r2SCAN run on Cu2MgSe2 (R-3m) finished: electrons per atom (filled shells, Cu 3d) = 9.8, band centre from the valence band top (filled shells, Cu 3d) = -2.12 eV, electrons per atom (filled shells, Se 4p) = 5.1, band centre from the valence band top (filled shells, Se 4p) = -3.78 eV
r2SCAN run on AgMnS2 (C2/m) finished: electrons per atom (filled shells, Ag 4d) = 9.8, band centre from the Fermi level (filled shells, Ag 4d) = -4.23 eV, electrons per atom (filled shells, Mn 3d) = 5.2, band centre from the Fermi level (filled shells, Mn 3d) = -3.57 eV, electrons per atom (filled shells, S 3p) = 4.8, band centre from the Fermi level (filled shells, S 3p) = -3.69 eV